Computed values

(10-10) hexagonal Hf6CuTe2 surface (space group P-62m), 19.5 Å slab by PBEsol -> density of states within about 0.2 eV of the Fermi energy 0.874 states/eV per atom
(110) tetragonal Mo4Cr surface (space group I4/m), 9.7 Å slab by HSE06 -> density of states within about 0.2 eV of the Fermi energy 0.674 states/eV per atom
(110) orthorhombic Mg2FeGa3 surface (space group Cmcm), 9.0 Å slab by optPBE-vdW -> density of states within about 0.2 eV of the Fermi energy 0.465 states/eV per atom, degree of spin polarisation around EF -22.45 %, largest atomic spin magnetic moment 1.968 μ_B
Pt2PdSe6 (space group P-31m) by rev-vdW-DF2 -> density of states within about 0.2 eV of the Fermi energy 0.301 states/eV per atom
(001) monoclinic Mg4In3Ga2 surface (space group C2/m), 8.9 Å slab by vdW-DF-C09 (remark: doubtful) -> density of states within about 0.2 eV of the Fermi energy 0.533 states/eV per atom
TaIr (space group P4/mmm), (110) surface, 6.0 Å film by r2SCAN+SOC -> density of states within about 0.2 eV of the Fermi energy 1.255 states/eV per atom
(110) tetragonal Fe3Pt2Ni surface (space group P4/mmm), 7.5 Å slab by HSE06 -> density of states within about 0.2 eV of the Fermi energy 0.306 states/eV per atom, degree of spin polarisation around EF -20.26 %, largest atomic spin magnetic moment 3.534 μ_B
(110) monoclinic RhIr2Te6 surface (space group C2/m), 7.9 Å slab by HISS -> density of states within about 0.2 eV of the Fermi energy 0.372 states/eV per atom
ScHfTe4 (space group P2/m), sheet, 1 layer by LDA -> density of states within about 0.2 eV of the Fermi energy 0.363 states/eV per atom
MgNbCo2, slab model of the (110) surface, approximately 11 Å thick, with Ga on the outermost Mg sites by HSE06 -> density of states within about 0.2 eV of the Fermi energy 0.360 states/eV per atom, degree of spin polarisation around EF 14.84 %, largest atomic spin magnetic moment 1.702 μ_B
(110) NaCl-type SnAs surface, 4.0 Å slab by LDA -> density of states within about 0.2 eV of the Fermi energy 0.832 states/eV per atom
(100) tetragonal YScTe surface (space group P4/nmm), 6.3 Å slab by r2SCAN -> density of states within about 0.2 eV of the Fermi energy 1.091 states/eV per atom
(110) cubic MgZrRuRh surface (space group F-43m), 6.7 Å slab by r2SCAN -> density of states within about 0.2 eV of the Fermi energy 0.680 states/eV per atom
TiTaSn, slab model of the (001) surface, approximately 7 Å thick, with Sb on the outermost Sn sites by HSE06 -> density of states within about 0.2 eV of the Fermi energy 0.431 states/eV per atom
(100) tetragonal CaRh2Al2 surface (space group P4/mbm), 3.7 Å slab by HSE06 -> density of states within about 0.2 eV of the Fermi energy 0.331 states/eV per atom
(100) orthorhombic TaMoSi surface (space group Pnma), 10.2 Å slab by r2SCAN -> density of states within about 0.2 eV of the Fermi energy 0.618 states/eV per atom
(11-20) hexagonal Hf4C2SiGe surface (space group P-6m2), 6.5 Å slab by r2SCAN (remark: doubtful: the cell's symmetry or starting geometry may have kept it from a lower structure) -> density of states within about 0.2 eV of the Fermi energy 0.571 states/eV per atom
(001) orthorhombic MoCo3 surface (space group Pmmn), 8.8 Å slab by r2SCAN (remark: doubtful) -> density of states within about 0.2 eV of the Fermi energy 0.908 states/eV per atom, degree of spin polarisation around EF -34.84 %, largest atomic spin magnetic moment 1.757 μ_B
SrAu2Zn2 (space group P4/nmm), (100) surface, 6.8 Å film by PBEsol (remark: doubtful: the k-mesh, or the interpolation on it, may be too coarse) -> density of states within about 0.2 eV of the Fermi energy 0.371 states/eV per atom
(110) tetragonal Hf2TaIr surface (space group P4/mmm), 6.9 Å slab by HSEsol (remark: doubtful) -> density of states within about 0.2 eV of the Fermi energy 0.942 states/eV per atom
CrPt5, slab model of the (010) surface, approximately 12 Å thick, with Ir on the outermost Pt sites by LDA -> density of states within about 0.2 eV of the Fermi energy 1.177 states/eV per atom, degree of spin polarisation around EF 26.89 %, largest atomic spin magnetic moment 1.482 μ_B
(0001) rhombohedral Rh2Cu2Zn3 surface (space group R-3m), 12.0 Å slab by HSE06 -> density of states within about 0.2 eV of the Fermi energy 0.386 states/eV per atom
tetragonal Ti3NbRu4 (space group P4/mmm) by r2SCAN -> density of states within about 0.2 eV of the Fermi energy 0.404 states/eV per atom
L10 CoNi (space group P4/mmm), (110) surface, 5.1 Å film by rMGGAC (remark: doubtful: the run may have ended in a false, metastable or unconverged electronic or spin state) -> density of states within about 0.2 eV of the Fermi energy 0.950 states/eV per atom, degree of spin polarisation around EF -75.67 %, largest atomic spin magnetic moment 2.150 μ_B